Computed values

Y2Co3Ru3B4 (P2/m)
functional: DFT (r2SCAN)
Bader volume averaged over Y sites: 13.5 Å3
Bader volume averaged over Co sites: 11.7 Å3
Bader volume averaged over Ru sites: 16.0 Å3
Bader volume averaged over B sites: 8.5 Å3

CoV<sub>2</sub>Se<sub>4</sub> (cobalt vanadium selenide) (C2/m)
functional: DFT (r2SCAN)
Bader volume averaged over Co sites: 11.5 Å3
Bader volume averaged over V sites: 10.3 Å3
Bader volume averaged over Se sites: 25.0 Å3

calcite-type LuBO<sub>3</sub>
functional: DFT (r2SCAN)
Bader volume averaged over Lu sites: 11.9 Å3
Bader volume averaged over B sites: 1.5 Å3
Bader volume averaged over O sites: 14.3 Å3

C9H7ClO2 (P21/c)
functional: r²SCAN+rVV10
Bader volume averaged over C sites: 8.4 Å3
Bader volume averaged over H sites: 5.9 Å3
Bader volume averaged over O sites: 16.8 Å3
Bader volume averaged over Cl sites: 29.0 Å3

MnFe2Ru (I4/mmm)
functional: DFT (r2SCAN)
Bader volume averaged over Mn sites: 10.9 Å3
Bader volume averaged over Fe sites: 11.6 Å3
Bader volume averaged over Ru sites: 17.0 Å3

Rb<sub>2</sub>Pb<sub>2</sub>PaS<sub>6</sub> (rubidium lead protactinium sulfide) (C2/m)
functional: r²SCAN+rVV10
Bader volume averaged over Rb sites: 28.7 Å3
Bader volume averaged over Pb sites: 23.5 Å3
Bader volume averaged over Pa sites: 18.8 Å3
Bader volume averaged over S sites: 33.0 Å3

CeYO<sub>2</sub>S (P3m1)
functional: DFT (r2SCAN)
Bader volume averaged over Ce sites: 18.3 Å3
Bader volume averaged over Y sites: 13.4 Å3
Bader volume averaged over O sites: 14.6 Å3
Bader volume averaged over S sites: 27.7 Å3

Pt<sub>7</sub>Ag<sub>3</sub> intermetallic (Amm2)
functional: DFT (r2SCAN)
Bader volume averaged over Pt sites: 16.5 Å3
Bader volume averaged over Ag sites: 14.0 Å3

CuCr<sub>2</sub>O<sub>6</sub> (copper chromium oxide) (P-1)
functional: r²SCAN+U
Bader volume averaged over Cu sites: 9.9 Å3
Bader volume averaged over Cr sites: 7.1 Å3
Bader volume averaged over O sites: 14.2 Å3

ordered Y<sub>3</sub>AsTe<sub>0.5</sub>S<sub>1.5</sub> (C2/m)
functional: DFT (r2SCAN)
Bader volume averaged over Y sites: 15.8 Å3
Bader volume averaged over As sites: 33.0 Å3
Bader volume averaged over Te sites: 37.1 Å3
Bader volume averaged over S sites: 28.5 Å3

Li2ReCl6 (R-3)
functional: r²SCAN+rVV10
Bader volume averaged over Li sites: 3.5 Å3
Bader volume averaged over Re sites: 13.3 Å3
Bader volume averaged over Cl sites: 28.4 Å3

Zr<sub>3</sub>S (zirconium sulfide) (I-4)
functional: DFT (r2SCAN)
Bader volume averaged over Zr sites: 19.1 Å3
Bader volume averaged over S sites: 20.7 Å3

VRhPd intermetallic (Cmcm)
functional: DFT (r2SCAN)
Bader volume averaged over V sites: 9.8 Å3
Bader volume averaged over Rh sites: 16.4 Å3
Bader volume averaged over Pd sites: 15.5 Å3

AgB<sub>2</sub>S<sub>4</sub>O<sub>16</sub> (P-1)
functional: DFT (r2SCAN)
Bader volume averaged over Ag sites: 15.6 Å3
Bader volume averaged over B sites: 1.1 Å3
Bader volume averaged over S sites: 3.6 Å3
Bader volume averaged over O sites: 15.5 Å3

SrCoO<sub>3</sub> (strontium cobalt oxide) (C2/c)
functional: r²SCAN+U
Bader volume averaged over Sr sites: 16.3 Å3
Bader volume averaged over Co sites: 6.6 Å3
Bader volume averaged over O sites: 12.5 Å3

Sr3PN (Pm-3m)
functional: r²SCAN+rVV10
Bader volume averaged over Sr sites: 20.0 Å3
Bader volume averaged over P sites: 48.1 Å3
Bader volume averaged over N sites: 19.1 Å3

MnV<sub>3</sub>Se<sub>6</sub> (manganese vanadium selenide) (R3)
functional: DFT (r2SCAN)
Bader volume averaged over Mn sites: 11.5 Å3
Bader volume averaged over V sites: 10.7 Å3
Bader volume averaged over Se sites: 26.7 Å3

MgIn4Sn3 (Immm)
functional: DFT (r2SCAN)
Bader volume averaged over Mg sites: 7.1 Å3
Bader volume averaged over In sites: 27.0 Å3
Bader volume averaged over Sn sites: 32.0 Å3

Ti<sub>2</sub>V<sub>3</sub>Mo<sub>4</sub> intermetallic (P-3m1)
functional: DFT (r2SCAN)
Bader volume averaged over Ti sites: 10.2 Å3
Bader volume averaged over V sites: 12.1 Å3
Bader volume averaged over Mo sites: 19.3 Å3

Nb<sub>4</sub>FeGe<sub>3</sub> (niobium iron germanide) (I4/mcm)
functional: DFT (r2SCAN)
Bader volume averaged over Nb sites: 15.2 Å3
Bader volume averaged over Fe sites: 12.7 Å3
Bader volume averaged over Ge sites: 17.8 Å3

Y<sub>6</sub>GeAs<sub>2</sub>Te<sub>3</sub> (C2/m)
functional: r²SCAN+rVV10
Bader volume averaged over Y sites: 16.4 Å3
Bader volume averaged over Ge sites: 35.2 Å3
Bader volume averaged over As sites: 34.3 Å3
Bader volume averaged over Te sites: 40.1 Å3

Sc<sub>2</sub>Mg<sub>3</sub>Zn<sub>2</sub> intermetallic (Cmmm)
functional: DFT (r2SCAN)
Bader volume averaged over Sc sites: 14.2 Å3
Bader volume averaged over Mg sites: 21.3 Å3
Bader volume averaged over Zn sites: 25.9 Å3

V<sub>12</sub>RhGa<sub>3</sub> intermetallic (Pmmm)
functional: DFT (r2SCAN)
Bader volume averaged over V sites: 12.0 Å3
Bader volume averaged over Rh sites: 20.3 Å3
Bader volume averaged over Ga sites: 17.2 Å3

Hf<sub>3</sub>FeAl<sub>3</sub>Ge<sub>2</sub> (hafnium iron aluminum germanide) (P-62m)
functional: DFT (r2SCAN)
Bader volume averaged over Hf sites: 15.1 Å3
Bader volume averaged over Fe sites: 25.7 Å3
Bader volume averaged over Al sites: 8.7 Å3
Bader volume averaged over Ge sites: 25.7 Å3